First-principles data

Calculations on Pb substituting for Sn (site 1 of 2) in Ag5CuSn2 (space group Pm) (25% Pb) with GGA-PBEsol yield an average DOS within approximately ±0.4 eV of the Fermi level of 0.259 states/eV per atom.
Calculations on MgZnSiO₄ (space group I2₁2₁2₁, #24) with GGA-PBEsol yield a me* of 0.37 m₀.
With LDA, we obtain for Sb substituting for Ge (site 2 of 3) in Ge3Si5 (space group Pm) (1 in 12) (remark: doubtful: it includes the strain energy of another functional's geometry) a ΔE_sub of 0.85 eV.
With LDA, we obtain for B substituting for Si (site 2 of 2) in VSiC2 (space group P3m1) (1 in 8) (remark: doubtful: the average over energy may be far from the value at the Fermi level itself, and can even change the other way) an average DOS within approximately ±0.4 eV of the Fermi level of 0.438 states/eV per atom.
With HSE06@PBE, we obtain for an ultrathin sheet of γ-HAlO₂ (space group Cmc2₁, #36) (2L) a theoretical Eg (direct) of 6.055 eV.
With PBE+SOC, we obtain for the (001) surface of MgAg2 (space group Immm) (4.4 Å film) an average DOS within approximately ±0.2 eV of the Fermi level of 0.359 states/eV per atom.
With HSE06@PBE, we obtain for GeSi₂ (space group P1, #1) a theoretical largest energy gap near the Fermi level of 0.983 eV and a theoretical gap between the highest occupied and lowest unoccupied levels of 0.983 eV.
Calculations on a (101̄1) slab of ilmenite-type KSbO₃ (13.6 Å slab) with GGA-PBEsol yield an IP of 4.85 eV.